Simulation summary

MnC₄N₆ in No. 136, O-for-N substitution (O_N) (next to 1 C), sublattice concentration 1/24 / PBEsol+DMFT (remark: not the ground state) / largest lasting moment of a d shell in the paramagnet 4.801 μB / largest instantaneous moment of a d shell 4.822 μB
V₂In in No. 139 / r²SCAN / density of states within about 0.2 eV of the Fermi level 0.632 states/eV per atom / mean Fermi velocity 3.819 10⁵ m/s
SbSeO in No. 5 / r2SCAN+D3(BJ) / bulk modulus 21 GPa
α-SnO, Ti-for-Sn substitution (Ti_Sn), sublattice concentration 1/16 / rVV10 / density of states within about 0.4 eV of the Fermi level 0.108 states/eV per atom / spin polarisation near the Fermi level -17.12 % / net spin moment of the cell 0.284 μB / largest spin moment on one atom 0.178 μB
Li2ZrO3 in Cmmm, (100) surface, 4.2 Å film / PET-MAD-S 1.6+D3(BJ) (machine-learned potential) / surface energy 1.0 J/m²
ZrSnS₂Te₂ in No. 164, neutral interstitial H (Hᵢ), calculated in a cell of 24 atoms / LDA / density of states within about 0.4 eV of the Fermi level 0.480 states/eV per atom
GdCuGe in P63/mmc, (11-20) surface, 6.3 Å film / PBEsol / calculated band gap 0.0 eV
Ba₃Mg₂Cu₂Sb₄ in No. 164, La-for-Ba substitution (La_Ba) (12-fold site), sublattice concentration 1/12 / r²SCAN (remark: doubtful) / net spin moment of the cell 0.332 μB / largest spin moment on one atom 0.065 μB
Ir₇Rh in No. 225 / LDA / density of states within about 0.4 eV of the Fermi level 1.022 states/eV per atom
V₂PdCu in No. 123, Ag-for-Cu substitution (Ag_Cu), sublattice concentration 1/8 / r2SCAN+SOC / density of states within about 0.4 eV of the Fermi level 0.958 states/eV per atom
HfNbNiSi₂ in No. 12, (010) face, slab thickness = 7.6 Å / MACE-MPA-0 (machine-learned potential) / surface energy 2.2 J/m²
Sc₂IrPt in No. 65, neutral interstitial H (Hᵢ), calculated in a cell of 32 atoms / r²SCAN / density of states within about 0.4 eV of the Fermi level 0.460 states/eV per atom